According to PBEsol, Pu replacing U (PuU) in K4BaU3O12 (space group Im-3m) (1 in 6) has an a-axis length of 8.770 Å, a mean dopant–neighbour distance over the 2 closest atoms of 1.861 Å and a volume change per atom of -0.509 %. At the PBEsol level, W replacing Pt (WPt) (4-fold site) in Pt2Si (diplatinum silicide) (space group P31m) (1 in 18) shows an a-axis length of 6.505 Å, a c-axis lattice parameter of 3.532 Å, a mean dopant–neighbour distance over the 4 closest atoms of 2.500 Å and a volume change per atom of 0.669 %. At the r2SCAN level, Ga8P5As3 (space group P3m1) shows an a-axis length of 3.898 Å and a c-axis lattice parameter of 25.73 Å. According to r2SCAN, As replacing N (AsN) (site 6 of 8) in GaAl3N4 (space group R3m) (4.17% As) has an a-axis length of 3.150 Å, a c-axis lattice parameter of 61.72 Å, a mean dopant–neighbour distance over the 4 closest atoms of 2.257 Å and a volume change per atom of 3.605 %. According to HSE06, Bi replacing Tc (BiTc) in SrTcO3 (space group C2/m) (1 in 6) has an a-axis length of 12.80 Å, a cell length b of 5.814 Å, a c-axis lattice parameter of 4.282 Å, a mean dopant–neighbour distance over the 5 closest atoms of 2.190 Å and a volume change per atom of 3.525 %. At the r2SCAN level, Cl replacing S (ClS) in Sc6Te3SeS2 (space group C2/m) (25% Cl) shows an a-axis length of 6.848 Å, a cell length b of 11.86 Å, a c-axis lattice parameter of 6.912 Å, a mean dopant–neighbour distance over the 6 closest atoms of 2.840 Å and a volume change per atom of 1.302 %. According to r2SCAN, P replacing S (PS) (next to 4 Zn) in MgZn2S3 (space group P31m) (1 in 18) has an a-axis length of 6.695 Å, a c-axis lattice parameter of 6.368 Å, a mean dopant–neighbour distance over the 4 closest atoms of 2.340 Å and a volume change per atom of 0.215 %. At the r2SCAN level, BaSrGeS4 (space group P21/m) shows an a-axis length of 6.785 Å, a cell length b of 6.789 Å, a c-axis lattice parameter of 8.580 Å, a crystal density of 3.768 g/cm³, a mean NN distance of 2.461 Å and a β (conventional cell) of 108.3 °. At the r2SCAN+D3(BJ) level, ZrSHBr (space group R3m) shows an a-axis length of 3.545 Å, a c-axis lattice parameter of 19.77 Å, a crystal density of 4.728 g/cm³, a mean NN distance of 2.354 Å and an average bond length from S to its 6 closest atoms of 2.615 Å. At the r2SCAN level, Al replacing Zn (AlZn) (site 1 of 3) in Mg2Zn5O7 (space group Imm2) (1 in 10) shows an a-axis length of 3.226 Å, a cell length b of 22.53 Å, a c-axis lattice parameter of 4.546 Å, a mean dopant–neighbour distance over the 4 closest atoms of 1.796 Å and a volume change per atom of -0.021 %. According to r2SCAN, Li replacing Si (LiSi) (site 1 of 3) in moissanite-6H (carborundum) (1 in 24) has an a-axis length of 3.085 Å, a c-axis lattice parameter of 15.18 Å, a mean dopant–neighbour distance over the 4 closest atoms of 2.091 Å and a volume change per atom of 0.915 %. At the r2SCAN level, Pb replacing Ga (PbGa) in Zr2InGa2 (space group P4/mbm) (1 in 12) shows an a-axis length of 7.015 Å, a c-axis lattice parameter of 4.019 Å, an average distance from the dopant site to its nearest neighbor of 2.596 Å and a volume change per atom of 2.221 %. According to r2SCAN, Y replacing Ag (YAg) in chalcopyrite silver thioaluminate (1 in 10) has an a-axis length of 5.788 Å, a c-axis lattice parameter of 10.32 Å, a mean dopant–neighbour distance over the 4 closest atoms of 2.689 Å and a volume change per atom of 1.849 %. According to r2SCAN, Ag substituting for Zn in Cu2ZnSnS4 (space group Pmn21) (1 in 4) has an a-axis length of 7.628 Å, a cell length b of 6.637 Å, a c-axis lattice parameter of 6.339 Å, a mean dopant–neighbour distance over the 4 closest atoms of 2.506 Å and a volume change per atom of 1.159 %. At the r2SCAN level, Cd replacing Au (CdAu) (next to 2 In, 2 Sb and 2 Sn) in Au4InSnSb2 (space group I4/mmm) (1 in 16) shows an a-axis length of 5.700 Å, a c-axis lattice parameter of 11.50 Å, a mean dopant–neighbour distance over the 6 closest atoms of 2.984 Å and a volume change per atom of 1.075 %. At the r2SCAN level, V2Al3 (space group P4132) shows an a-axis length of 6.674 Å, a crystal density of 4.085 g/cm³, a mean NN distance of 2.643 Å and a separation of the closest pair of atoms of 2.544 Å. At the r2SCAN level, MgNbOsGa (space group F-43m) shows an a-axis length of 6.272 Å, a crystal density of 10.15 g/cm³, a mean NN distance of 2.716 Å and a separation of the closest pair of atoms of 2.716 Å. According to r2SCAN, a freestanding sheet of ZrVTe4 has an a-axis length of 3.828 Å, a cell length b of 6.657 Å and a thickness between the outermost atoms of 3.604 Å. According to r2SCAN, Zr replacing Ta (ZrTa) in Ta2Au (space group Fmmm) (12.5% Zr) has an a-axis length of 3.739 Å, a cell length b of 4.311 Å, a c-axis lattice parameter of 13.32 Å, a mean dopant–neighbour distance over the 12 closest atoms of 2.963 Å and a volume change per atom of 1.903 %. According to r2SCAN, Ni4Zn3Ga (space group Pmma) has an a-axis length of 8.284 Å, a cell length b of 5.386 Å and a c-axis lattice parameter of 4.180 Å. According to r2SCAN, S substituting for As (next to 1 Al and 3 Ga) in Ga2Al2N3As (space group P1) (1 in 4) has an a-axis length of 3.311 Å, a cell length b of 5.851 Å, a c-axis lattice parameter of 11.40 Å, a mean dopant–neighbour distance over the 4 closest atoms of 2.272 Å and a volume change per atom of -0.997 %. According to r2SCAN, Co replacing Cu (CoCu) (site 4 of 4) in Mo3Cu4Al4 (space group Cm) (1 in 12) has an a-axis length of 9.022 Å, a cell length b of 3.625 Å, a c-axis lattice parameter of 9.683 Å, a mean dopant–neighbour distance over the 11 closest atoms of 2.584 Å and a volume change per atom of -0.541 %. At the r2SCAN level, Co replacing Al (CoAl) in Nb4AlC3 MAX phase (25% Co) shows an a-axis length of 3.139 Å, a c-axis lattice parameter of 24.06 Å, a mean dopant–neighbour distance over the 12 closest atoms of 2.921 Å and a volume change per atom of -1.063 %. According to r2SCAN, Pt substituting for Zn (site 2 of 3) in Zn3Mo2O9 (space group P21/m) (1 in 6) has an a-axis length of 7.899 Å, a cell length b of 6.949 Å, a c-axis lattice parameter of 8.848 Å, a mean dopant–neighbour distance over the 5 closest atoms of 2.185 Å and a volume change per atom of 2.018 %.